the product complex of the gas-phase ligand exchange V(N(CH3)2)4 + AlH3 → VH(N(CH3)2)3 + AlH2(N(CH3)2) (doublet) was studied in ωB97X-D3(BJ), where its V–N separation for the bond that undergoes scission in the reaction equals 2.20 Å, its bond order (Mayer) of the V–N bond broken on going from reactants to products equals 0.41, its Al–H separation for the bond that undergoes scission in the reaction equals 3.96 Å, its bond order (Mayer) of the Al–H bond broken on going from reactants to products equals 0.00, its V–H distance (bond formed in the reaction) equals 1.65 Å and its Mayer bond index of the V-H bond that the reaction creates equals 0.91.